Q: What does r2SCAN give for substitutional Fe on the Al site at the As-core 30° Shockley partial in AlAs in F$\bar{4}$3m (Burgers vector 1/6⟨112⟩, line along ⟨110⟩, glide plane (111), core structure: glide set, with its core atoms paired along the line, one defect per 16.1 Å of line)?
A: The Fe nearest-neighbour distance at the dislocation core (q = -1) is 2.47 Å, the Löwdin Q(Fe), core site, charge state -1 is 0.99 e, the Hirshfeld moment on the Fe atom at the dislocation core (q = -1) is 3.41 μ_B, the distance from the dislocation core center to the most stable site, q = -1 is 1.8 Å and the percentage excess in Voronoi volume, in the pristine core, at its preferred site in charge state -1 is 7.8 %.

Task: estimate the r2SCAN result for iron on the silicon sublattice at the Si core of a basal 90° Shockley partial in SiC in P6$_3$mc (4H polytype, Burgers vector 1/3⟨1-100⟩, line along ⟨11-20⟩, glide plane (0001), core structure: glide set, with the double-period reconstruction, one defect per 12.3 Å of line).
Answer: Fe nearest-neighbour distance at the dislocation core (q = 0) 1.91 Å, Löwdin Q(Fe), core site, charge state 0 1.15 e, Hirshfeld moment on the Fe atom at the dislocation core (q = 0) 3.20 μ_B, distance from the dislocation core center to the most stable site, q = 0 0.6 Å and percentage excess in Voronoi volume, in the pristine core, at its preferred site in charge state 0 11.0 %

Q: What does r2SCAN give for Fe on Ga's site at the threading edge (a-type) dislocation in GaN in P63mc (Burgers vector 1/3⟨11-20⟩, line along [0001], glide plane (1-100), core structure: 8 ring, one defect per 10.4 Å of line)?
A: The d$_{NN}$(Fe), bulk, q = 0 is 1.97 Å, the net charge on the iron atom from Löwdin population analysis, for the bulk defect with total charge 0 is 1.57 e, the Hirshfeld magnetic moment of Fe in the bulk in charge state 0 is 3.91 μ_B and the relaxation volume in the bulk, charge state 0 is 0.9 Å³.